Calculated properties

compound  functional  remark  result
HfSiO4 (101) [I4_1/amd]/BP (110) [F-43m] interface  r2SCAN+rVV10  -  work of separation 0.818 J/m²; shortest nearest-neighbour distance across the interface 1.62 Å; interface dipole -2.11 eV
SrFI/HgI2 bilayer  r2SCAN+rVV10 with HSE06 band edges  -  band offset CBM(SrFI) − CBM(HgI2) 2.12 eV
AlP (110)/PtGe interface  r2SCAN with HSE06 band edges  this method failed a lab check: a barrier's change between two contacts on one III–V crystal; this method failed a lab check: a barrier's change between two nitrides or other such compounds on Si or Ge  φ_Bn 1.20 eV; φ_Bp 1.06 eV
RbSmO2 (10-14) [R-3m]/BaTiO3 (110) [P4mm] stack  r2SCAN+rVV10 with HSE06 band edges  4f levels left out  band offset VBM(RbSmO2) − VBM(BaTiO3) 0.836 eV; band offset CBM(RbSmO2) − CBM(BaTiO3) 2.44 eV